DFT results

With HISS, we obtain for a Si-site vacancy close to the SiO2/4H-SiC interface, model 3 with SiO2 on both polar faces (0.6 Å into the 4H-SiC from interface 1, the Si face, (0001), of 4H-SiC against SiO2, at a site bonded to 3 C + 1 O) (remark: one site in one model; includes a wider rearrangement of the stack; the same calculation in HSE06 missed its lab check) a transition level above valence band of 4H-SiC (-2/-3) of 3.42 eV.